Simulation summary

Compound, System, Method, Remark, CBM offset ΔE_CBM of GaS referenced to the polar layer [eV], GaS conduction band edge position versus the vacuum level outside the polar layer's bottom surface [eV]
monolayer GaS on a polar monolayer of CuBiP2S6, "√3×√3 on 1×1 cells, rotated by 30°, the polar layer strained to fit, the polar layer's dipole towards GaS, which lies on its side with the Cu", r2SCAN+rVV10, not checked against measurements, -0.077, -4.081